Q: What does r²SCAN+rVV10 give for the band of the symmetric Si-C stretch of CH3 bonded to Si (one mode per cell) at the reacting site after the step SiMe3(NMe2) → SiMe3* + NMe2* on p(2×2)-O on Ru(0001) at a quarter monolayer in hcp hollows (A_cell = 1.0 nm²) (remark: not checked against measurements; the product may have lower forms)?
A: The IR intensity per cell from the dynamic dipole normal to the surface is 0.2 km/mol.

Q: What does TASK on r²SCAN geometries give for Ta-substituted α-Ga2O3 (R-3c) ([Ta] = 2.6×10²¹ cm⁻³, 6.25% of Ga sites) (periodically repeated neutral dopants, lattice constants fixed at the undoped r2SCAN values, no SOC) (remark: the same calculation in HSE06 missed its lab check; dopant states pin the Fermi level, so the carrier count is an estimate)?
A: The Drude effective mass of the dopant-free host with as many conduction electrons, modelled with rigid bands is 0.340 m₀ and the unscreened free-carrier plasma energy from rigid filling of the undoped host's conduction bands to the same electron concentration is 1.03 eV.

Task: estimate the binary-encounter-Bethe (BEB) theory on G0W0 levels//ωB97X-D3(BJ) result for gaseous NbCl4(NCO) (name: tetrachloro(isocyanato)niobium) (remark: not checked against measurements).
Answer: kiz (Maxwellian, Te = 2 eV) 3.4e-16 m³/s, kiz (Maxwellian, Te = 3 eV) 3.5e-15 m³/s, kiz (Maxwellian, Te = 5 eV) 2.6e-14 m³/s and kiz (Maxwellian, Te = 10 eV) 1.5e-13 m³/s

Task: estimate the r²SCAN+rVV10//rev-vdW-DF2 result for atomic H adsorbed on Si-terminated IrSi(011) (axes b < a < c) precovered with 12.7 H per nm² (lateral cell area: 1.57 nm²) (remark: the same calculation in rev-vdW-DF2 missed its lab check on clean surfaces).
Answer: formation energy referenced to gas-phase H2 -0.36 eV and shift in adsorption energy vs. the clean surface (positive if weaker) 0.17 eV

Task: estimate the PBEsol on r²SCAN geometries result for Ga on Ta's site in Ta2N in P-31m (remark: not checked against measurements).
Answer: defect formation energy of dissolved Ga, chemical potentials fixed by bulk Ga and bulk Ta 2.44 eV

Task: estimate the DFT-r2SCAN result for F-doped Zn2SnO4 (P4122), 6.25% F_O, 3.1×10²¹ cm⁻³ (q = 0 dopants repeated periodically, site bonded to 3 Zn and 1 Sn, r2SCAN lattice constants of the undoped host, site point group 1, spin-orbit omitted) (remark: not checked against measurements; another form is close in energy, and other methods may prefer it).
Answer: electron Fermi energy (EF − Ec) with the donors replaced by host atoms and their electrons compensated by jellium 1.935 eV

Q: What does DFT-PBEsol give for Ta on Al's site in zinc-blende AlAs in F-43m (charge +2) (remark: from a small supercell, whose images affect the defect strongly)?
A: The diagonal element of the isotropic on-site force-constant matrix of Ta is 17.1 eV/Å².

Q: What does RPBE//rev-vdW-DF2 give for the reaction SiCl3CH3* → CH3* + SiCl3* on Mo/Si-terminated tetragonal MoSi2(110) (remark: not checked against measurements)?
A: The ΔE_rxn (species adsorbed separately) is 0.52 eV.

Task: estimate the DFT-HSE06 result for oxygen vacancy near the HfO2/GaAs(110) interface (0.8 Å into the amorphous HfO2 from interface 1, the upper (110) face of GaAs against HfO2, at a site bonded to 1 Ga + 2 Hf) (remark: one site in one model; the glass itself may hold the carrier; not converged with the cell's size; this method missed its lab check).
Answer: energy of the 0/-2 transition level relative to the valence-band edge of GaAs 1.10 eV, E_CBM(GaAs) − ε(0/-2) 0.15 eV, (0/-2) charge transition level above the VBM of amorphous HfO2 4.58 eV and EC − Et (0/-2, a-HfO2) 0.98 eV

Q: What does CCSD(T)//ωB97X-D3(BJ) give for the gas-phase dissociation IrH(chd) → Ir(chd) + H (chd: 1,3-cyclohexadiene) (remark: not checked against measurements; some of this molecule's thresholds have a large triples correction)?
A: The BDE at 0 K is 3.76 eV.

Q: What does DFT-HSE06 give for V_O–Ca_Zr in monoclinic zirconia in P21/c (charge -1, spin 1/2, on the O site with 3 Zr at a mean 2.09 Å, about C1 symmetry, nucleus: Zr with 6 O at 2.05 to 2.27 Å, 3.48 Å from the atom with the most spin) (remark: hardly checked against measurements for such a metal; much of the isotropic part may be the PAW potential's error; the isotropic part is numerically unsure by about 3 MHz; the orbital term is left out, and may be large; the isotropic part lacks core polarization)?
A: The isotropic ⁹¹Zr HFCC is -48.7 MHz.

Q: What does r²SCAN ΔSCF on r²SCAN+rVV10 geometries give for an F atom (bonded to Mo; F-Mo 1.83 Å) of intact adsorbed MoF6 on fluorinated (001)-oriented m-HfO2 slab with 7.6 bridge-bonded F atoms per nm² (coverage 0.95 × 10¹⁴ cm⁻²) (remark: not checked against measurements; one of several forms of this termination; the surface is metastable, as it has a lower form; partly dissociated, with a bond stretched by over 18%; at best metastable, as a reacted form is lower; less sure, as electrons probably drifted into a level that the hole pulls down)?
A: The F 1s BE shift (reference: F attached to Mo in MoF6 vapor) is -2.10 eV and the final-state component ΔE_final of the F 1s shift from F bonded to Mo in MoF6 gas is -1.58 eV.

Q: What does DD-PBE0 on HSE06 geometries give for Rh on Zn's site in wurtzite ZnO in P63mc (charge 0, spin 3/2, about C3v symmetry, nucleus: Zn with 4 O at 1.96 to 1.98 Å, 3.24 Å from the atom with the most spin, mean of 3 alike)?
A: The zinc-67 nuclear quadrupole coupling constant (NQCC) is 3.16 MHz and the ∫(ρ↑ − ρ↓) dV over the atom's Voronoi cell is 0.003 electrons.

Task: estimate the HSE06 on r²SCAN geometries result for an O atom (bonded to 2 In and 1 Ga; 2.80 Å from the defect) at an O vacancy (charge 0; the missing O was bonded to 3 In; nearest metals In at 1.7 Å, In at 2.0 Å, In at 2.3 Å, Ga at 3.0 Å and Ga at 3.5 Å) in amorphous In-Ga-Zn oxide (In:Ga:Zn = 3:2:1) (remark: such values missed their lab check; a learned potential made the glass).
Answer: nuclear quadrupole coupling constant C_Q of ¹⁷O 5.12 MHz

Q: What does ωB97M-V/SMD//B3LYP-D4 give for the Ge(OH)3-OSiH3 + H3O⁺ acid hydrolysis reaction (aqueous, Ge-O cleavage, SiGe oxide cluster model) (plus 2 explicit H2O, etchant conc. 1 M, proceeding associatively) (remark: this method missed its lab check; probably too high, as the hydronium must stay beside the bond)?
A: The electronic energy of the pre-reaction complex with respect to the separated reactants is -38.8 kJ/mol, the relative electronic energy of TS1 (Ge–O formation and H transfer, separated reactants set to zero) is -21.9 kJ/mol, the first-intermediate (adduct) electronic energy relative to the free reactants is -29.3 kJ/mol, the Eel(TS2, H transfer) − Eel(separated reactants) is -8.1 kJ/mol, the electronic energy of the second intermediate (adduct) relative to the isolated reactants is -16.5 kJ/mol and the electronic energy of TS3 (Ge–O bond cleavage and H transfer) relative to separated reactants is -8.4 kJ/mol.

Q: What does r²SCAN+rVV10 with spin–orbit coupling give for Pb_Ga in free-standing monolayer GaS (remark: such values missed their lab check)?
A: The trap level Et − Ev (+/0) is 1.41 eV, the donor ionization energy (+/0) is 1.39 eV, the absolute (+1/0) transition level (vacuum level = 0) is -5.08 eV, the acceptor ionization energy (0/−) is 2.12 eV, the trap depth Ec − Et (0/−) is 0.69 eV and the absolute (0/-1) transition level (vacuum level = 0) is -4.37 eV.

Task: estimate the r²SCAN-D4/SMD//B3LYP-D4 result for HF2⁻-mediated cleavage of the Si-O bond of Si(OH)3-OH in water (plus 4 explicit H2O, etchant conc. 1 M, proceeding associatively) (remark: this method missed its lab check; the change with temperature is unreliable).
Answer: log10 of the Eyring rate constant per bond (s⁻¹) at 80 °C and 1 M etchant 5.2

Q: What does harmonic transition-state theory on r²SCAN+rVV10//rev-vdW-DF2 give for scission of surface-bound CH3NC(CH3)(O)NCH2 into surface-bound CH3NC(CH3)O and CH2N on Co(0001) (remark: the same calculation in rev-vdW-DF2 missed its lab check on barriers)?
A: The log10(kf/s⁻¹) at 200 °C is 8.2, the log10(kf/s⁻¹) at 300 °C is 9.2, the log10(kf/s⁻¹) at 400 °C is 9.8 and the log10(k_rev/s⁻¹) at 300 °C, per site at unit coverages is -3.8.

Task: estimate the r²SCAN with HSE06 band edges result for the point defect Cr_Pb in PZT 50/50 in R3m (3a site, CN = 9 (O), d_avg = 2.77 Å) (remark: a lower state may be missing; a further charge may be stable; this method missed its lab check).
Answer: most positive stable charge 4 e and lowest charge state that is stable -1 e

Task: estimate the LAK ΔSCF on r²SCAN geometries result for an O atom (bonded to 2 Hf at 2.02 to 2.05 Å and 1 Y at 2.27 Å; bonded to the added Y; 4.8 Å into the monoclinic HfO2(001) from the electrode's outer plane) at Y on Hf's site (2.9 Å into the monoclinic HfO2(001) from the electrode's outer plane) in a stack of Ti3AlC(001)/m-HfO2(001)/Ti3AlC(001) MIM structure (remark: atoms' shifts narrowly missed their lab check; one small model of the interface; the stack's own moments are left out; the oxide's binding energies are probably too high).
Answer: Fermi-level-referenced O 1s binding energy (calibrated with one measured line) 531.18 eV

Q: What does r²SCAN with HSE06 band edges give for the point defect N_O in YAG garnet (growth conditions chosen to minimise the dopant's formation energy, chemical potentials of -1.03 eV (N) and -4.18 eV (O) referenced to the elements) (remark: not checked against measurements)?
A: The defect formation energy at the valence band maximum (q = +3) is -2.07 eV.

Q: What does r²SCAN+rVV10 give for acetic acid adsorbed on AlN(10-10), with one NH2 on each top Al and one H on each top N (intact molecule, surface coverage 1.08 nm^-2) (remark: at best metastable, as a reacted form is lower in r2SCAN+rVV10)?
A: The O-H(ads)···N hydrogen bond length (shortest, H···N) is 1.60 Å, the largest O-H bond length change, adsorbed minus free molecule is 0.079 Å, the largest C-O bond length change, adsorbed minus free molecule is -0.020 Å and the maximum change in C–C bond length upon adsorption is 0.006 Å.

Q: What does DFT-r2SCAN give for a Zn atom (bonded to 4 O; 3.83 Å from the defect) at an O vacancy (charge 0; the missing O was bonded to 1 In and 2 Zn; nearest metals Zn at 1.2 Å, In at 1.8 Å, Zn at 2.5 Å, Zn at 3.3 Å and Zn at 3.3 Å) in amorphous phase of In-Ga-Zn-O with 2:1:3 cation stoichiometry (remark: such values missed their lab check; a learned potential made the glass)?
A: The ⁶⁷Zn quadrupolar coupling constant C_Q is 25.0 MHz and the EFG asymmetry parameter η is 0.55.

Q: What does DFT (LDA) give for anatase TiO2 co-doped with 1 Gd on Ti and 1 F on O sites per 16 formula units (most stable ordering identified (P1), optimized at zero stress, undistorted anatase axes labeled so that a ≤ b, single-domain state at 0 K and fixed strain) (remark: the same calculation in r2SCAN+rVV10 missed its lab check; a very soft mode makes the permittivity uncertain along one axis; functionals give different space groups; the cell is polar, so this may be a frozen ferroelectric's response)?
A: The mean static dielectric constant ε0 is 61.7, the static dielectric constant along a is 43.6, the static permittivity εb is 115 and the static k value in the c direction is 26.3.